Calculated properties

reaction Ta(NH2)Cp(CO)2* → TaCp(CO)2* + NH2* on N-terminated ε-TaN(10-11) | harmonic transition-state theory on r2SCAN+rVV10//rev-vdW-DF2 (remark: the same calculation in rev-vdW-DF2 missed its lab check on barriers; a pose with a barely broken bond is lower; further bonds break past the saddle) | log10 of the backward rate constant in s⁻¹ (300 °C, per site at unit coverages) 2.5
O2(ads) → 2 O(ads) on Cp-covered Ir(111) (1.9 Cp nm⁻²), slab area 1.61 × 10⁻¹⁴ cm² per cell | harmonic transition-state theory on RPBE//rev-vdW-DF2 (remark: the layer has a lower arrangement that the search missed) | log10 of the backward rate constant in s⁻¹ (300 °C, per site at unit coverages) -4.1
the reaction Rh(EtCp)(chd)* → Rh(cyclo[CH2CHCHCHCHCH])(EtCp)* + H* on Rh(100), chd: 1,3-cyclohexadiene | harmonic transition-state theory on r2SCAN+rVV10//rev-vdW-DF2 (remark: the same calculation in rev-vdW-DF2 missed its lab check on barriers; an adsorbate's ring lies on the surface, and has nearly left its metal; a lower path, on which other bonds change too, may exist) | log10 of the backward rate constant in s⁻¹ (300 °C, per site at unit coverages) -30.8
dissociation of adsorbed Si3H8 into SiH3SiHSiH3* and H* on Si-terminated MoSi2(112) (tetragonal phase) bearing 1.8 C6H6 per nm², slab area 1.65 × 10⁻¹⁴ cm² per cell | harmonic transition-state theory on r2SCAN+rVV10//rev-vdW-DF2 (remark: the same calculation in rev-vdW-DF2 missed its lab check on clean surfaces' barriers; an adsorbed state may be short-lived) | log10 of the backward rate constant in s⁻¹ (300 °C, per site at unit coverages) 0.0
the reaction SiH* → H* + Si* on Ru(0001) precovered with 11.8 F per nm², 1.02 nm² cell | harmonic transition-state theory on optB88-vdW//rev-vdW-DF2 (remark: the same calculation in rev-vdW-DF2 missed its lab check on clean surfaces' barriers; only an estimate, as no saddle converged) | log10 of the backward rate constant in s⁻¹ (300 °C, per site at unit coverages) 8.0
Si3H8(ads) → SiH3SiHSiH3(ads) + H(ads) on NbSi2(10-12) (Si termination, Cl precoverage 9.1 nm⁻²), slab area 1.53 × 10⁻¹⁴ cm² per cell | harmonic transition-state theory on optB88-vdW//rev-vdW-DF2 (remark: the same calculation in rev-vdW-DF2 missed its lab check on clean surfaces' barriers; the surface itself rearranges; the layer rearranges into a lower form than its reference; the layer rearranges into a higher form than its reference, and a lower one may exist; the layer has a lower arrangement that the search missed; the barrier may be too high, as the path starts above the reactants' lowest state; the search may have missed a lower arrangement of the layer; may include a further rebuilding of the surface) | log10 of the backward rate constant in s⁻¹ (300 °C, per site at unit coverages) -5.6
surface reaction SiH2Cl2(ad) → SiH2Cl(ad) + Cl(ad) on the Si termination of C54-TiSi2(111) in the presence of 5.9 preadsorbed I atoms per nm², slab area 1.36 × 10⁻¹⁴ cm² per cell | harmonic transition-state theory on rev-vdW-DF2 (remark: this method missed its lab check on clean surfaces' barriers; the surface itself rearranges; the layer has a lower arrangement that the search missed; counts from the reactant's rearranged layer; the saddle is mainly another motion than the bond's breaking) | log10 of the backward rate constant in s⁻¹ (300 °C, per site at unit coverages) 1.9
AlH(CH3)2* + CuI* → AlH(CH3)2I* + Cu* step on the (101) facet of θ-phase CuAl2 with Al/Cu termination | harmonic transition-state theory on r2SCAN+rVV10//rev-vdW-DF2 (remark: the same calculation in rev-vdW-DF2 missed its lab check on barriers; a bond is so stretched that an adsorbate may be little more than its pieces) | log10 of the backward rate constant in s⁻¹ (300 °C, per site at unit coverages) 3.9